r2SCAN gives Ag4In3La2Zn (Amm2, no. 38) a density of states within about 0.4 eV of the Fermi level of 0.631 states/eV per atom, a shear modulus (Hill average) of 16.67 GPa, a Young's modulus (Hill average) of 46.42 GPa, a highest zone-centre vibration of the computed cell of 218.8 cm⁻¹, a Poisson's ratio (Hill average) of 0.392 and a longitudinal speed of sound in a polycrystal of 3.460 km/s.